Computed values

With r2SCAN meta-GGA, we obtain for tetragonal ScAsS (P4/nmm, No. 129) a volume-normalized absorption cross section of a small nanosphere in water (400–700 nm) of 16 μm²/μm³ and a volume-normalized absorption cross section of a small nanosphere in water (700–1350 nm) of 5.8 μm²/μm³.
Calculations on tetragonal HfCo$_{2}$Zn (P4/mmm, No. 123) with r2SCAN meta-GGA yield a volume-normalized absorption cross section of a small nanosphere in water (400–700 nm) of 12 μm²/μm³ and a volume-normalized absorption cross section of a small nanosphere in water (700–1350 nm) of 4.0 μm²/μm³.
Calculations on orthorhombic Co$_{4}$Ni (Immm, No. 71) with r2SCAN meta-GGA yield a volume-normalized absorption cross section of a small nanosphere in water (400–700 nm) of 14 μm²/μm³ and a volume-normalized absorption cross section of a small nanosphere in water (700–1350 nm) of 3.5 μm²/μm³.
With r2SCAN meta-GGA, we obtain for hexagonal La$_{2}$Mg$_{6}$Zn$_{3}$ (P$\bar{6}$2m, No. 189) a volume-normalized absorption cross section of a small nanosphere in water (400–700 nm) of 23 μm²/μm³ and a volume-normalized absorption cross section of a small nanosphere in water (700–1350 nm) of 4.4 μm²/μm³.